{"formula": "hexagonal TaTiN₂", "sg": "#174", "case": "Bi atom occupying a Ta lattice site (3-fold site), 16.7% Bi", "xc": "DFT-PBEsol", "density of states within about 0.4 eV of the Fermi level [states/eV per atom]": 0.402}
{"formula": "L12 Pt3Pb", "sg": "Pm-3m", "case": "Cd substituting for Pb, 1 in 8", "xc": "DFT-PBEsol", "remark": "doubtful", "density of states within about 0.4 eV of the Fermi level [states/eV per atom]": 0.377}
{"formula": "rhombohedral FeAl₂B₆", "sg": "#166", "case": "Ge atom occupying an Al lattice site, 25% Ge", "xc": "DFT-PBE", "density of states within about 0.4 eV of the Fermi level [states/eV per atom]": 0.245, "spin polarisation near the Fermi level [%]": 16.43, "net spin moment of the cell [μB]": 2.977, "largest spin moment on one atom [μB]": 1.768}
{"formula": "PdNiGeSi", "sg": "Pmm2", "case": "Sn substituting for Ge, 25% Sn", "xc": "DFT (LDA)", "density of states within about 0.4 eV of the Fermi level [states/eV per atom]": 0.304}
{"formula": "half-Heusler LuPtBi", "case": "neutral Bi on the Pt site, 24-atom cell", "xc": "DFT (LDA)", "remark": "doubtful", "density of states within about 0.4 eV of the Fermi level [states/eV per atom]": 0.386}
{"formula": "rhombohedral Si₅C₂Ge₂Sn", "sg": "#160", "case": "B atom occupying a C lattice site (site 1 of 2), 25% B", "xc": "GFN1-xTB (tight binding)", "density of states within about 0.4 eV of the Fermi level [states/eV per atom]": 0.221}
{"formula": "rhombohedral Nb₂CN", "sg": "#166", "case": "Ti atom occupying a Nb lattice site, 25% Ti", "xc": "AM05", "density of states within about 0.4 eV of the Fermi level [states/eV per atom]": 0.350}
{"formula": "orthorhombic TiTaSi₄", "sg": "#38", "xc": "DFT-PBEsol", "density of states within about 0.4 eV of the Fermi level [states/eV per atom]": 0.404}
{"formula": "orthorhombic MgTi₂O₄", "sg": "#63", "xc": "DFT-PBE", "density of states within about 0.4 eV of the Fermi level [states/eV per atom]": 0.420}
{"formula": "monoclinic Si₅C₃SnGe", "sg": "#8", "xc": "DFT-PBEsol", "density of states within about 0.4 eV of the Fermi level [states/eV per atom]": 0.168}
{"formula": "rock salt titanium(III) nitride", "case": "C atom occupying a N lattice site, 1 in 16", "xc": "DFT-PBE", "density of states within about 0.4 eV of the Fermi level [states/eV per atom]": 0.403}
{"formula": "orthorhombic AgCuAl", "sg": "#44", "case": "neutral Cu vacancy, 27-atom cell", "xc": "AM05", "density of states within about 0.4 eV of the Fermi level [states/eV per atom]": 0.244}
{"formula": "Zr3WTiC5", "sg": "R3m", "case": "neutral C vacancy (site 5 of 5), 30-atom cell", "xc": "DFT-PBE", "remark": "doubtful: the cells may differ in a second way, such as a distortion that only some of them made, so their differences needn't come from the stated change", "density of states within about 0.4 eV of the Fermi level [states/eV per atom]": 0.210}
{"formula": "monoclinic Pt₆SiGe₃", "sg": "#12", "xc": "DFT-r2SCAN", "density of states within about 0.4 eV of the Fermi level [states/eV per atom]": 0.333}
{"formula": "trigonal Li₂F", "sg": "#164", "case": "C atom occupying a F lattice site, 1 in 9", "xc": "PBE+D3(BJ)", "density of states within about 0.4 eV of the Fermi level [states/eV per atom]": 0.188}
{"formula": "Hf2Ti2CN3", "sg": "R3m", "xc": "DFT-PBEsol", "density of states within about 0.4 eV of the Fermi level [states/eV per atom]": 0.339}